In-Zn-O in the amorphous phase (In:Zn at. ratio 1:1), pristine structure; r²SCAN ΔSCF (remark: such values missed their lab check; a learned potential made the glass); change in the mean binding-energy difference O 1s less Zn 2p (relative to crystalline ZnO, highest of 7 quenched samples) -0.45 eV; scatter (1σ) of the change in the mean binding-energy difference O 1s less Zn 2p (over 7 quenched samples) 0.05 eV
In-Zn-O in the amorphous phase (In:Zn at. ratio 1:2), pristine structure; r²SCAN ΔSCF (remark: such values missed their lab check; a learned potential made the glass); change in the mean binding-energy difference O 1s less Zn 2p (relative to crystalline ZnO, highest of 7 quenched samples) -0.45 eV; scatter (1σ) of the change in the mean binding-energy difference O 1s less Zn 2p (over 7 quenched samples) 0.05 eV